Computed values

## In2Ga2Sn5S16 (P-3m1), (0001) surface
r²SCAN+rVV10 results
ionization potential (semilocal DFT): 7.02 eV
χ (semilocal DFT): 6.96 eV

## Cu3K3As2(0001) surface (R-3m)
r²SCAN+rVV10 results
ionization potential (semilocal DFT): 2.24 eV
χ (semilocal DFT): 0.89 eV

## PdLi2Cl6(1 0 0) surface (C2)
r²SCAN+rVV10 results
ionization potential (semilocal DFT): 8.02 eV
χ (semilocal DFT): 6.53 eV

## CuAu-ordered GaAlAs2 (P-4m2), (100) surface
r²SCAN+rVV10 results
ionization potential (semilocal DFT): 5.37 eV
χ (semilocal DFT): 3.82 eV

## LiRbO(0 0 1) surface (P4/nmm)
r²SCAN+rVV10 results
ionization potential (semilocal DFT): 1.32 eV
χ (semilocal DFT): -1.18 eV

## AgGaSnS4 (I-4), (100) surface
r²SCAN+rVV10 results
ionization potential (semilocal DFT): 6.97 eV
χ (semilocal DFT): 5.18 eV

## LiAuF6 (R-3), (01-12) surface
r²SCAN+rVV10 results
ionization potential (semilocal DFT): 9.99 eV
χ (semilocal DFT): 7.36 eV

## BiLiO3(0 0 1) surface (C2/m)
r²SCAN+rVV10 results
ionization potential (semilocal DFT): 7.20 eV
χ (semilocal DFT): 5.70 eV

## KSbO3 (R-3), (0001) surface
r²SCAN+rVV10 results
ionization potential (semilocal DFT): 4.15 eV
χ (semilocal DFT): 0.35 eV

## tetragonal GaAgS2(1 1 0) surface
r²SCAN+rVV10 results
ionization potential (semilocal DFT): 6.06 eV
χ (semilocal DFT): 4.42 eV

## BiIO6(11-26) surface (R3)
r²SCAN+rVV10 results
ionization potential (semilocal DFT): 8.55 eV
χ (semilocal DFT): 6.97 eV

## HgZn2F6 (Pnma), (100) surface
r²SCAN+rVV10 results
ionization potential (semilocal DFT): 7.76 eV
χ (semilocal DFT): 5.29 eV

## Be2ThSe4 (C222), (021) surface
r²SCAN+rVV10 results
ionization potential (semilocal DFT): 5.84 eV
χ (semilocal DFT): 4.64 eV

## NbOI2 (C2), (100) surface
r²SCAN+rVV10 results
ionization potential (semilocal DFT): 5.37 eV
χ (semilocal DFT): 4.29 eV

## TlBiAs2O8(0 0 1) surface (I-4)
r²SCAN+rVV10 results
ionization potential (semilocal DFT): 7.79 eV
χ (semilocal DFT): 5.92 eV

## CuLaPbS3(0 0 1) surface (Pnma), against: CdTe
r²SCAN+rVV10 results
ionization potential (semilocal DFT): 5.12 eV
χ (semilocal DFT): 3.41 eV